2H-MoS2 (P63/mmc), V_Mo–H_i center, 2H polytype, at the measured lattice, charge -3, Cs symmetry, atom: the defect's H, with 1 S as neighbours; DFT (r2SCAN) (remark: the structure may be metastable in r2SCAN); single-atom (Einstein) wavenumber (stiffest axis, with all other atoms held) 2521 cm-1; single-atom (Einstein) wavenumber (middle axis, with all other atoms held) 673 cm-1; single-atom (Einstein) wavenumber (softest axis, with all other atoms held) 653 cm-1
gaseous Ru(cod)(CO)3, name: tricarbonyl(1,5-cyclooctadiene)ruthenium; binary-encounter-Bethe (BEB) theory on G0W0 levels//ωB97X-D3(BJ) (remark: not checked against measurements); total electron-impact ionization cross section at 8 eV 0.0865 Å²; total electron-impact ionization cross section at 10 eV 0.986 Å²; total electron-impact ionization cross section at 12 eV 2.62 Å²; total electron-impact ionization cross section at 15 eV 5.96 Å²; total electron-impact ionization cross section at 20 eV 13.5 Å²; total electron-impact ionization cross section at 30 eV 25.0 Å²